Nb₃Si₅C₈ (space group #156) | r2SCAN | cell volume per atom 11.8 Å³ per atom
Hf₂NbGa₂ (space group #127) | HSE06 | D(E) averaged from about 0.2 eV below to about 0.2 eV above EF 0.646 states/eV per atom | shear modulus (VRH average) 93.16 GPa | Young's modulus E in the Hill approximation 229.6 GPa | single-crystal elastic constant C11 267.9 GPa | single-crystal elastic constant C12 83.23 GPa | single-crystal elastic constant C13 97.35 GPa
KYbBr3 (space group Pm-3m) | PBEsol (remark: doubtful) | directionally averaged hole effective mass (harmonic mean) 1.281 m_e
ZrSi2 (space group Cmcm), +1.5% uniaxial strain along [100] | r2SCAN (remark: doubtful: the k-mesh, or the interpolation on it, may be too coarse) | D(E) averaged from about 0.2 eV below to about 0.2 eV above EF 0.246 states/eV per atom
MnAg₃ (space group #139), lattice fixed to that of MnPd₃ | PBEsol | magnetization M 1.02 μ_B/atom
Mn6B2Si (space group Immm), -2.4% biaxial strain in the (100) plane, other dimensions held | r2SCAN | average nearest-neighbor distance 2.029 Å | shortest Mn nearest-neighbour distance 2.001 Å | distance from Mn to its farthest first-shell neighbor 2.644 Å
Y₃ScGa₄O₁₂ (space group #6), lattice fixed to that of Y₃ScAl₄O₁₂ | HSE06 | Debye temperature derived from elastic moduli 643.6 K
HfZr3Mo2Ge4 (space group Amm2) | r2SCAN | D(E) averaged from about 0.2 eV below to about 0.2 eV above EF 0.295 states/eV per atom
C₁₀H₁₄MgN₄O₈ (space group #2) | HSE06+D3 | theoretical Eg 4.82 eV
Ba₂Bi₂O₅ (space group #14), +1.5% strain applied along the [010] axis | r2SCAN | electron band mass 0.56 m_e
NaSc₂SbO₆ (space group #146) | r2SCAN | electron band mass 0.68 m_e
AuInSTe (space group #160) | PBEsol | D(E) averaged from about 0.2 eV below to about 0.2 eV above EF 0.340 states/eV per atom
VFeCoPt (space group #47) | LDA (remark: doubtful) | D(E) averaged from about 0.2 eV below to about 0.2 eV above EF 0.886 states/eV per atom | ⟨vF⟩ 2.618 10⁵ m/s | DOS spin polarization near EF -23.85 % | largest atomic spin magnetic moment 1.628 μ_B
Pt₄Si (space group #129) | HSE06 (remark: doubtful: it includes the strain energy of another functional's geometry) | formation energy per atom -0.57 eV atom⁻¹
Ag₃AsS₄ (space group #31) | r2SCAN | theoretical Eg 0.87 eV
Ag₅Li₃ (space group #123) | r²SCAN+D3(BJ) | cell volume per atom 17.0 Å³ per atom